DFT results

Q: What does r²SCAN+rVV10 give for the band of the Hf-N stretch of N bonded to two C and Hf (mixed with the rock of CH3 bonded to C; the higher in wavenumber of 2 such; one mode per cell) at the reacting site before the step O-H* + (O)2Hf(NEtMe)2* → (O)3Hf(NEtMe)* + HNEtMe (earlier: Hf(NEtMe)4 binds at O-H and loses NEtMe as HNEtMe, then the grafted group loses NEtMe as HNEtMe to another O-H) on amorphous SiO2 surface model (OH coverage = 4.1 nm⁻²) (supercell cross-section 1.5 nm²) (remark: not checked against measurements; one small patch, and a learned potential made the glass)?
A: The out-of-plane IR intensity per cell is 0.0 km/mol.

Task: estimate the PBEsol result for the band of the rock of GeH2 bonded to two Ge (mixed with the rock of GeH2 bonded to Ge; one mode per cell) at the reacting site after the step Ge2H6(g) → Ge2H5* + H* (at neighbouring atoms of two dimers in one row (bare Si and bare Ge)) on adsorbate-free Si(001)-(2x1) (supercell cross-section 2.4 nm²) (remark: not checked against measurements; the product may have lower forms; less sure, as it couples to atoms that were held).
Answer: out-of-plane IR intensity per cell 0.0 km/mol

Q: What does PBEsol give for the band of the bend of NH bonded to two Si (mixed with the antisymmetric Si-N stretch of NH bonded to two Si; the 2nd highest in wavenumber of 3 such; 3 modes per cell) on amorphous Si3N4 with 4.3 NH2 and 4.3 NH per nm² (1.2 nm² cell) (remark: not checked against measurements; one small patch, and a learned potential made the glass)?
A: The out-of-plane IR intensity per cell is 28 km/mol.

Q: What does rev-vdW-DF2 give for the band of the bend of CH bonded to two C and Ru (the 6th highest in wavenumber of 7 such; 4 modes per cell) at the reacting site after the step RuCp2 → Ru(C5H5)* + C5H5* on Ru(0001) covered by a quarter monolayer of hcp-hollow O in a (2×2) structure (supercell cross-section 1.0 nm²) (remark: not checked against measurements; another conformer than in r2SCAN+rVV10; the product may have lower forms)?
A: The out-of-plane IR intensity per cell is 0.6 km/mol.

Task: estimate the rev-vdW-DF2 result for the band of the symmetric Ru-C stretch of CH bonded to two C and Ru (mixed with the symmetric Mo-Ru stretch of Ru bonded to five C and four Mo; one mode per cell) at the reacting site after the step RuCp2 → Ru(C5H5)* + C5H5* on adsorbate-free Mo(110) (supercell cross-section 1.1 nm²) (remark: not checked against measurements; the product may have lower forms).
Answer: out-of-plane IR intensity per cell 0.1 km/mol

Q: What does PBEsol give for the band of the bend of OH bonded to Ga (one mode per cell) at the reacting site before the step O-H* + Si2Cl6 → O-Si(SiCl3)Cl2* + HCl (SiCl3 = trichlorosilyl) on amorphous InGaZnO4 surface model (OH coverage = 6.9 nm⁻²) (supercell cross-section 1.2 nm²) (remark: not checked against measurements; one small patch, and a learned potential made the glass; rough, from few k-points)?
A: The IR intensity per cell summed over both in-plane directions is 91 km/mol.